First-principles data

WZ gallium monoarsenide, Pd substitutional on Ga (Pd_Ga), substitution level 1/18 by hybrid DFT (HSE06) (remark: doubtful: it includes the strain energy of another functional's geometry) => substitution energy 2.1 eV
Ti2NAs in P63/mmc, neutral As vacancy (V_As), simulation box of 32 atoms by DFT (r2SCAN) => mean outward shift of the defect site's first shell of neighbours 0.022 Å, largest shift of a host atom 0.049 Å
LiSrCrF6 in P312, neutral H interstitial defect (H_i), simulation box of 27 atoms by DFT (PBEsol) (remark: doubtful: two programs disagree under PBEsol) => largest spin moment on one atom 3.586 μB
Ca, (0001) film, about 13 Å thick, with La for the outermost Ca by hybrid DFT (HSE06) => density of states within about 0.2 eV of the Fermi level 1.749 states/eV per atom
LaRh2Si2 in I4/mmm, (100) surface, 8.2 Å film by N12 => work function 3.7 eV
HfTi2O (100) surface in Cmmm, 9.2 Å thick film by DFT (r2SCAN) => density of states within about 0.2 eV of the Fermi level 0.769 states/eV per atom
AgBS2, (001) thin film, around 9 Å in thickness, indices relative to the ordered structure's axes by TASK => calculated band gap 2.7 eV
Ta5Nb3 in P4/mmm by PET-OMAD-S (machine-learned potential) => bulk modulus 164 GPa